First-principles data

Within rVV10, a sheet of BiInTe3 (P21/m) (1 layer) is found to have an ionization potential of 5.28 eV. Within HSE, the (10-10) surface of InBiSe2 (R-3m) (11.0 Å film) is found to have an ionization potential of 4.49 eV. Within r²SCAN, a (10-10)-oriented Cd3S2Se surface (P63mc, No. 186) (10.9 Å slab) is found to have an ionization potential of 5.99 eV. a (100)-oriented NaCaClBr2 surface (Cmcm, No. 63) (8.2 Å slab) was studied in SCAN+rVV10, where its ionization potential equals 6.51 eV. a (100)-oriented ordered In0.2Al0.8P surface (I-4, No. 82) (17.5 Å slab) was studied in rMS-RPBEl, where its ionization potential equals 5.09 eV. Within WC, a (101)-oriented Cs2TeI4 surface (I4/mmm, No. 139) (6.4 Å slab) is found to have an ionization potential of 4.92 eV. Within r2SCAN+D3(BJ), a 2D sheet of PoSbBr (P3m1, No. 156) (thickness 1 layer) (remark: doubtful) is found to have an ionization potential of 6.52 eV. a (010)-oriented CuGeSiP3 surface (Cm, No. 8) (7.5 Å slab) was studied in LDA, where its ionization potential equals 5.30 eV. Within r²SCAN, the (11-20) facet of potassium indium oxide KInO2 (P63/mmc, No. 194) (8.3 Å slab) is found to have an ionization potential of 4.34 eV. The (100) facet of manganese zinc nitride MnZn2N3 (Cmc21, No. 36) (9.4 Å slab) was studied in r²SCAN (remark: not the ground state), where its ionization potential equals 4.58 eV. Within GGA-PBEsol, a (010)-oriented InGaB2As4 surface (P1, No. 1) (7.4 Å slab) is found to have an ionization potential of 5.05 eV. A 2D sheet of calcium thallium iodide CaTlI3 (P21/m, No. 11) (thickness 1 layer) was studied in HISS+SOC, where its ionization potential equals 6.56 eV. Within r²SCAN, the (10-10) surface of Al3PAs2 (P63mc) (3.4 Å film) is found to have an ionization potential of 5.92 eV. Within r²SCAN, a sheet of HfSn2Se6 (R-3) (2 layers) is found to have an ionization potential of 6.42 eV. The (100) facet of BaCaZnBi2 intermetallic (Cmc21, No. 36) (9.5 Å slab) was studied in vdW-DF3-opt1, where its ionization potential equals 3.74 eV. a (11-20)-oriented InGa4As2Sb3 surface (R3m, No. 160) (8.5 Å slab) was studied in r²SCAN, where its ionization potential equals 4.93 eV. Within r²SCAN, a (100)-oriented Hg2Zn3S4Se surface (I-4m2, No. 119) (3.9 Å slab) is found to have an ionization potential of 5.84 eV. a (11-20)-oriented wurtsalt ZnZrN2 surface (P3m1, No. 156) (4.9 Å slab) was studied in HSE, where its ionization potential equals 4.65 eV. a (010)-oriented MgHg2SeTe2 surface (Cm, No. 8) (6.8 Å slab) was studied in GGA-PBEsol, where its ionization potential equals 5.29 eV. Within PBEsol+D3(BJ), the (100) facet of potassium magnesium tin telluride K2MgSnTe4 (I-42m, No. 121) (8.6 Å slab) is found to have an ionization potential of 5.61 eV. Within GGA-PBEsol, a (11-20)-oriented CaAlSiH surface (P3m1, No. 156) (4.1 Å slab) is found to have an ionization potential of 3.93 eV. Within GGA-PBEsol, a (101)-oriented zinc aluminum selenide surface (I-42m, No. 121) (4.9 Å slab) is found to have an ionization potential of 6.16 eV. A sheet of Hf2TiSe6 was studied in rMS-RPBEl, where its ionization potential equals 5.44 eV. a (0001)-oriented lutetium oxide surface (R-3c, No. 167) (9.8 Å slab) was studied in r²SCAN, where its ionization potential equals 3.43 eV. Within r²SCAN, the (100) facet of francium silver sulfide FrAgS (Cmcm, No. 63) (10.7 Å slab) is found to have an ionization potential of 4.25 eV. A 2D sheet of ZrS2I2 (P-1, No. 2) (thickness 1 layer) was studied in HSE06+D3, where its ionization potential equals 6.73 eV. Within r²SCAN, the (11-20) facet of sodium actinium telluride NaAcTe2 (R-3m, No. 166) (4.7 Å slab) is found to have an ionization potential of 5.12 eV. Within HSE, the (11-20) facet of indium gallium aluminum antimonide InGaAl3Sb5 (R3m, No. 160) (4.4 Å slab) is found to have an ionization potential of 5.40 eV. Within HISS, selenium substituting for sulfur in a sheet of YZnPS (site fraction 1/8) (remark: doubtful) is found to have an ionization potential of 7.08 eV. A 2D sheet of cadmium iodide (P-3m1, No. 164) (2 ML) was studied in mBEEF, where its ionization potential equals 6.92 eV. Within r²SCAN, the (001) facet of lanthanum chromium oxide La2CrO6 (C2/c, No. 15) (16.0 Å slab) is found to have an ionization potential of 5.21 eV. Within GGA-PBEsol, the (001) facet of barium tin oxide BaSn2O3 (Imma, No. 74) (15.4 Å slab) is found to have an ionization potential of 4.27 eV.